TaV₂C in Cmcm, dilute P solute
functional: r2SCAN
heat of solution of P on C's site: -2.39 eV
heat of solution of P on C's site at saturation: 0.34 eV
change of volume by one atom of P on C's site: 8.5 Å³

PrCrGe₃ in P6₃/mmc
functional: r2SCAN
bulk modulus: 81 GPa

Ta₃Mo in Immm
functional: r2SCAN
elongation of the equilibrium shape: 1.01
flatness of the equilibrium shape: 1.02
mean surface energy of the equilibrium shape: 2.83 J/m²
formation energy of a 5 nm particle: 0.269 eV per atom
sphericity of the equilibrium shape: 0.95

Mg₃Fe₄V₆O₂₄ in P1̄
functional: r2SCAN
largest atomic moment: 3.83 μB
magnetisation: 0.00 T
lead of parallel spins over the best other order: -22 meV per magnetic atom

SrZnGe2 in Cmcm
functional: r²SCAN+rVV10
mean surface energy of the equilibrium shape: 0.70 J/m²
flatness of the equilibrium shape: 1.164
elongation of the equilibrium shape: 1.04
sphericity of the equilibrium shape: 0.94
formation energy of a 5 nm particle: -0.331 eV per atom

Sb₂Te₂S in Pnma
functional: r²SCAN+rVV10
formation energy: -0.1 eV per atom

Pr₃Si₂ (001) surface in P4/mbm
functional: r2SCAN
surface energy: 1.1 J/m²

MgV₂O₅ in Cmcm
functional: r²SCAN+rVV10
shear modulus: 40 GPa
Young's modulus: 108 GPa

Ge2Te3 in P-31c
functional: r2SCAN
computed band gap: 1.1 eV

La₂Pt₃Si in Pmm2
functional: r2SCAN
bulk modulus: 110 GPa

TiW₇ in P4/mmm
functional: r2SCAN
mean energy of a set of vacancies: 4.07 eV

spinel Ni2CoO4 in Fd-3m, (100) surface
functional: r2SCAN
adsorption energy of F by r2SCAN: -0.47 eV

Pt5Cu6 in P1
functional: r2SCAN
volume: 13 Å³ per atom

Rb₂AuCd in Cmcm
functional: r²SCAN+rVV10
shear modulus: 6 GPa
Young's modulus: 16 GPa

TlNb6Te8 in P-3
functional: r²SCAN+rVV10
bulk modulus: 73 GPa

BaPdSi in P2₁3
functional: RPBE
adsorption energy of H by RPBE: -0.38 eV
adsorption energy of S by RPBE: -2.232 eV
adsorption energy of H less that of S by RPBE: 1.85 eV

Ni₄ZnGa₃ in R3
functional: r2SCAN
spin polarisation of the current, negative for the minority spin: 0.00 %
lowest plasma frequency of any direction: 4.53 eV
highest plasma frequency of any direction: 4.60 eV
resistivity times mean free path: 10.2 10⁻¹⁶ Ω m²
resistivity times mean free path, along the best axis: 10.1 10⁻¹⁶ Ω m²
resistivity times mean free path, along the worst axis: 10.3 10⁻¹⁶ Ω m²

Nb₆ReAu (100) surface in Pm3̄
functional: r2SCAN
adsorption energy of whole H2O in r2SCAN: -0.93 eV

Mn₇Fe (111) surface in Fm3̄m
functional: r2SCAN
adsorption energy of H by r2SCAN: -0.85 eV
adsorption energy of N by r2SCAN: -1.12 eV
adsorption energy of H less that of N by r2SCAN: 0.27 eV

scheelite LiYF₄
functional: r²SCAN+rVV10
density: 4.05 g/cm³
energy above competing phases: 2 meV/atom
cohesive energy: 5.68 eV/atom
measured: density = 3.99 g/cm³ (scheelite)

KNbO3 in Amm2, (100) surface
functional: r²SCAN+rVV10
surface energy: 1.1 J/m²

BaIn₂Te₄ in Cccm
functional: the study of doping limits (r²SCAN, against HSE06's band edges)
n-type doping limit below the conduction-band bottom: -0.33 eV
p-type doping limit above the valence-band top: 0.27 eV
lower doping limit: -0.33 eV

post-perovskite NaIrO₃
functional: PBEsol
shear modulus: 51 GPa
Young's modulus: 133 GPa

Mg₂Rh₃Bi in P3̄m1
functional: r2SCAN
volume: 16 Å³ per atom